interstitial hydrogen in amorphous indium gallium zinc oxide (In:Ga:Zn = 2:3:1), 174-atom sample no. 3, Fermi level at the conduction band minimum, against ½H2
functional: HSE
remark: a learned potential made the glass; the activation energy is too high, to judge by measurements
E_f + Em (lowest formation energy, long-range migration barrier), q = +1: 0.48 eV

interstitial hydrogen in amorphous indium gallium zinc oxide (In:Ga:Zn = 1:1:4), 156-atom sample no. 1, Fermi level at the conduction band minimum, against ½H2
functional: HSE
remark: a learned potential made the glass; the activation energy is too high, to judge by measurements
E_f + Em (lowest formation energy, long-range migration barrier), q = +1: 0.23 eV

H_i in a-In-Ga-O (In:Ga = 1:5), 180-atom sample no. 3, Fermi level at the conduction band minimum, against ½H2
functional: HISS
remark: a learned potential made the glass; the activation energy is too high, to judge by measurements
E_f + Em (lowest formation energy, long-range migration barrier), q = +1: 0.94 eV

H_i in a-In-W-O (In:W = 14:1), 156-atom sample no. 2, Fermi level at the conduction band minimum, against ½H2
functional: HSE
remark: a learned potential made the glass; the activation energy is too high, to judge by measurements on In-Ga-Zn oxides
E_f + Em (lowest formation energy, long-range migration barrier), q = +1: -0.07 eV

H_i in a-In-Ti-O (In:Ti = 5:1), 155-atom sample no. 1, Fermi level at the conduction band minimum, against ½H2
functional: r²SCAN
remark: a learned potential made the glass; the activation energy is too high, to judge by measurements on In-Ga-Zn oxides
E_f + Em (lowest formation energy, long-range migration barrier), q = +1: -0.01 eV

interstitial hydrogen in amorphous indium gallium zinc oxide (In:Ga:Zn = 3:1:2), 168-atom sample no. 3, Fermi level at the conduction band minimum, against ½H2
functional: HISS
remark: a learned potential made the glass; the activation energy is too high, to judge by measurements; corrected for the glass's own relaxation
E_f + Em (lowest formation energy, long-range migration barrier), q = +1: 0.45 eV

interstitial H in amorphous In-Ga-Zn oxide (In:Ga:Zn = 1:2:1), mean over samples, Fermi level at the conduction band minimum, against ½H2
functional: r²SCAN
remark: a learned potential made the glass; the activation energy is too high, to judge by measurements
E_f + Em (lowest formation energy, long-range migration barrier), q = +1: 0.22 eV